Calculated properties

PBEsol on HSE06 bands + SOC gives GaBP2 (P3m1) (+1.6% biaxial strain in the (10-10) plane) an orientation-averaged electron mobility at room temperature of 719.1 cm²/(V s), an electron mobility at room temperature averaged over directions in the strained plane of 899.5 cm²/(V s), a μ_h (300 K, directional average) of 734.4 cm²/(V s), a hole mobility at room temperature averaged over directions in the strained plane of 413.0 cm²/(V s) and a mobility of holes along the normal to the strained plane at room temperature of 1377 cm²/(V s).

PBEsol on HSE06 bands + SOC predicts that Al2BPAs2 (P3m1) (-1% (0001) biaxial strain) has an orientation-averaged electron mobility at room temperature of 713.5 cm²/(V s), an electron mobility at room temperature averaged over directions in the strained plane of 967.2 cm²/(V s), a μ_n (300 K, normal to strain plane) of 206.1 cm²/(V s), a μ_h (300 K, directional average) of 438.1 cm²/(V s), a hole mobility at room temperature averaged over directions in the strained plane of 577.8 cm²/(V s) and a mobility of holes along the normal to the strained plane at room temperature of 158.7 cm²/(V s).

PBEsol on HSE06 bands + SOC gives RbSnP (P3m1) an orientation-averaged electron mobility at room temperature of 747.9 cm²/(V s), an electron mobility in the ab plane at room temperature of 833.7 cm²/(V s), a μ_e,∥c (300 K) of 576.3 cm²/(V s), a μ_h (300 K, directional average) of 65.89 cm²/(V s), a hole mobility within the (001) plane at room temperature of 24.07 cm²/(V s) and a c-axis hole mobility at room temperature of 149.6 cm²/(V s).

PBEsol on HSE06 bands + SOC predicts that Be4IrGa (F-43m) (remark: doubtful) has an orientation-averaged electron mobility at room temperature of 198.2 cm²/(V s) and a μ_h (300 K, directional average) of 411.1 cm²/(V s).

PBEsol on HSE06 bands + SOC gives SiC (P-6m2) (uniaxial strain ∥ [0001]: -2%) an orientation-averaged electron mobility at room temperature of 270.6 cm²/(V s), an electron mobility along the stress direction at room temperature of 99.86 cm²/(V s), a mean electron mobility transverse to the applied stress at room temperature of 356.0 cm²/(V s), a μ_h (300 K, directional average) of 70.59 cm²/(V s), a hole mobility along the stress direction at room temperature of 35.89 cm²/(V s) and a mean hole mobility transverse to the applied stress at room temperature of 87.94 cm²/(V s). When unstrained SiC (4H, P63mc) is measured, the electron mobility is 1000 cm²/(V s) (bulk mobility) and the hole mobility is 115 cm²/(V s).

PBEsol on HSE06 bands + SOC gives ZnTe an orientation-averaged electron mobility at room temperature of 1232 cm²/(V s), an electron mobility along the stress direction at room temperature of 1232 cm²/(V s), a mean electron mobility transverse to the applied stress at room temperature of 1232 cm²/(V s), a μ_h (300 K, directional average) of 144.1 cm²/(V s), a hole mobility along the stress direction at room temperature of 144.1 cm²/(V s) and a mean hole mobility transverse to the applied stress at room temperature of 144.1 cm²/(V s). Experiment gives ZnTe (F-43m) an electron mobility of 350 cm²/(V s) and a hole mobility of 100 cm²/(V s) (298 K).

PBEsol on HSE06 bands + SOC gives Zn2GeSiN4 (I-4) an orientation-averaged electron mobility at room temperature of 637.8 cm²/(V s), an electron mobility in the ab plane at room temperature of 641.2 cm²/(V s), a μ_e,∥c (300 K) of 631.1 cm²/(V s), an electron mobility at room temperature averaged over directions in the strained plane of 641.2 cm²/(V s), a μ_n (300 K, normal to strain plane) of 631.1 cm²/(V s) and a μ_h (300 K, directional average) of 20.29 cm²/(V s).

PBEsol on HSE06 bands + SOC predicts that wurtzite MgTe (+1.5% (0001) biaxial strain) has an orientation-averaged electron mobility at room temperature of 399.8 cm²/(V s), an electron mobility at room temperature averaged over directions in the strained plane of 404.9 cm²/(V s), a μ_n (300 K, normal to strain plane) of 389.7 cm²/(V s), a μ_h (300 K, directional average) of 43.16 cm²/(V s), a hole mobility at room temperature averaged over directions in the strained plane of 26.51 cm²/(V s) and a mobility of holes along the normal to the strained plane at room temperature of 76.47 cm²/(V s).

PBEsol on HSE06 bands + SOC predicts that LiScAuAl (F-43m) has an orientation-averaged electron mobility at room temperature of 91.83 cm²/(V s) and a μ_h (300 K, directional average) of 228.8 cm²/(V s).

PBEsol on HSE06 bands + SOC predicts that PtS (P42/mmc) ([110]–[001] shear strain: +1.5%) has an orientation-averaged electron mobility at room temperature of 388.1 cm²/(V s).

PBEsol on HSE06 bands + SOC predicts that GaAl2P3 (I-4m2) (uniaxial strain ∥ [001]: +1.2%) has an orientation-averaged electron mobility at room temperature of 488.2 cm²/(V s), an electron mobility along the stress direction at room temperature of 622.7 cm²/(V s), a mean electron mobility transverse to the applied stress at room temperature of 420.9 cm²/(V s), a μ_h (300 K, directional average) of 174.4 cm²/(V s), a hole mobility along the stress direction at room temperature of 157.6 cm²/(V s) and a mean hole mobility transverse to the applied stress at room temperature of 182.8 cm²/(V s).

PBEsol on HSE06 bands + SOC predicts that InAlN2 (R3m) (-1.5% (10-10) biaxial strain) has an orientation-averaged electron mobility at room temperature of 1268 cm²/(V s), an electron mobility at room temperature averaged over directions in the strained plane of 1289 cm²/(V s), a μ_n (300 K, normal to strain plane) of 1226 cm²/(V s), a μ_h (300 K, directional average) of 83.80 cm²/(V s), a hole mobility at room temperature averaged over directions in the strained plane of 103.3 cm²/(V s) and a mobility of holes along the normal to the strained plane at room temperature of 44.84 cm²/(V s).

PBEsol on HSE06 bands + SOC predicts that RbSnSb (P3m1) has an orientation-averaged electron mobility at room temperature of 2276 cm²/(V s), an electron mobility in the ab plane at room temperature of 2511 cm²/(V s), a μ_e,∥c (300 K) of 1805 cm²/(V s), a μ_h (300 K, directional average) of 444.4 cm²/(V s), a hole mobility within the (001) plane at room temperature of 294.4 cm²/(V s) and a c-axis hole mobility at room temperature of 744.3 cm²/(V s).

PBEsol on HSE06 bands + SOC predicts that MgZnO2 (P4/mmm) (at 5 GPa) has an orientation-averaged electron mobility at room temperature of 339.8 cm²/(V s), an electron mobility in the ab plane at room temperature of 341.3 cm²/(V s) and a μ_e,∥c (300 K) of 336.9 cm²/(V s).

PBEsol on HSE06 bands + SOC predicts that GaAl2BN4 (I-4) has an orientation-averaged electron mobility at room temperature of 517.4 cm²/(V s), an electron mobility in the ab plane at room temperature of 577.0 cm²/(V s), a μ_e,∥c (300 K) of 398.3 cm²/(V s), an electron mobility at room temperature averaged over directions in the strained plane of 577.0 cm²/(V s), a μ_n (300 K, normal to strain plane) of 398.3 cm²/(V s) and a μ_h (300 K, directional average) of 74.13 cm²/(V s).

PBEsol on HSE06 bands + SOC gives rutile GeO2 (P42/mnm) (+0.8% uniaxial strain along [110]) an orientation-averaged electron mobility at room temperature of 417.9 cm²/(V s), an electron mobility along the stress direction at room temperature of 369.2 cm²/(V s) and a mean electron mobility transverse to the applied stress at room temperature of 442.2 cm²/(V s).

PBEsol on HSE06 bands + SOC predicts that YSc2InN4 (P4mm) (+0.75% (001) biaxial strain) (remark: doubtful) has an orientation-averaged electron mobility at room temperature of 198.9 cm²/(V s), an electron mobility at room temperature averaged over directions in the strained plane of 298.1 cm²/(V s), a μ_n (300 K, normal to strain plane) of 0.479 cm²/(V s) and a mobility of holes along the normal to the strained plane at room temperature of 18.48 cm²/(V s).

PBEsol on HSE06 bands + SOC gives ScInAl2N4 (C2/m) (-1% (001) biaxial strain) an orientation-averaged electron mobility at room temperature of 190.2 cm²/(V s), an electron mobility at room temperature averaged over directions in the strained plane of 247.5 cm²/(V s), a μ_n (300 K, normal to strain plane) of 75.63 cm²/(V s), a μ_h (300 K, directional average) of 45.64 cm²/(V s), a hole mobility at room temperature averaged over directions in the strained plane of 60.58 cm²/(V s) and a mobility of holes along the normal to the strained plane at room temperature of 15.76 cm²/(V s).

PBEsol on HSE06 bands + SOC gives CsRbLi2Se2 (P4mm) an orientation-averaged electron mobility at room temperature of 80.01 cm²/(V s), an electron mobility in the ab plane at room temperature of 81.03 cm²/(V s) and a μ_e,∥c (300 K) of 77.98 cm²/(V s).

PBEsol on HSE06 bands + SOC gives SrCdSbH (P3m1) an orientation-averaged electron mobility at room temperature of 165.0 cm²/(V s), an electron mobility in the ab plane at room temperature of 199.1 cm²/(V s), a μ_e,∥c (300 K) of 96.72 cm²/(V s), a μ_h (300 K, directional average) of 244.0 cm²/(V s), a hole mobility within the (001) plane at room temperature of 330.4 cm²/(V s) and a c-axis hole mobility at room temperature of 71.15 cm²/(V s).

PBEsol on HSE06 bands + SOC predicts that tetragonal SiS2 (uniaxial strain ∥ [100]: +0.5%) has an orientation-averaged electron mobility at room temperature of 128.2 cm²/(V s), an electron mobility along the stress direction at room temperature of 116.1 cm²/(V s), a mean electron mobility transverse to the applied stress at room temperature of 134.3 cm²/(V s), a μ_h (300 K, directional average) of 22.96 cm²/(V s), a hole mobility along the stress direction at room temperature of 21.98 cm²/(V s) and a mean hole mobility transverse to the applied stress at room temperature of 23.45 cm²/(V s).

PBEsol on HSE06 bands + SOC gives GaAl2N3 (P-3m1) an orientation-averaged electron mobility at room temperature of 527.3 cm²/(V s), an electron mobility in the ab plane at room temperature of 512.5 cm²/(V s), a μ_e,∥c (300 K) of 556.9 cm²/(V s), an electron mobility along the stress direction at room temperature of 512.5 cm²/(V s), a mean electron mobility transverse to the applied stress at room temperature of 534.7 cm²/(V s) and a μ_h (300 K, directional average) of 32.52 cm²/(V s).

PBEsol on HSE06 bands + SOC predicts that Li2BaSrP2 (P-3m1) has an orientation-averaged electron mobility at room temperature of 31.52 cm²/(V s), an electron mobility in the ab plane at room temperature of 41.97 cm²/(V s), a μ_e,∥c (300 K) of 10.61 cm²/(V s), a μ_h (300 K, directional average) of 56.68 cm²/(V s), a hole mobility within the (001) plane at room temperature of 55.52 cm²/(V s) and a c-axis hole mobility at room temperature of 58.99 cm²/(V s).

PBEsol on HSE06 bands + SOC gives LiInP (P-3m1) an orientation-averaged electron mobility at room temperature of 163.6 cm²/(V s), an electron mobility in the ab plane at room temperature of 142.2 cm²/(V s), a μ_e,∥c (300 K) of 206.2 cm²/(V s), a μ_h (300 K, directional average) of 236.5 cm²/(V s), a hole mobility within the (001) plane at room temperature of 76.88 cm²/(V s) and a c-axis hole mobility at room temperature of 555.6 cm²/(V s).